DFT results

| compound | case | method | remark | E_m of the substitutional Ag–Ir vacancy pair along [-101] [eV] | E_m of the substitutional Ag–Ir vacancy pair along [1-21] [eV] | energy barrier for Ag interstitial or interstitialcy migration along [-101] [eV] | energy barrier for Ag interstitial or interstitialcy migration along [1-21] [eV] |
|---|---|---|---|---|---|---|---|
| interphase-boundary diffusion of Ag along coincidence-matched Ir(111)/O-terminated α-quartz SiO2(0001) | matched at 13:4 surface cells, rotated by 13.9°, SiO2 strained by -0.4% and -0.4% | RPBE | the same calculation in r2SCAN missed its lab check; an idealized interface | 2.75 | 2.75 | 1.21 | 1.21 |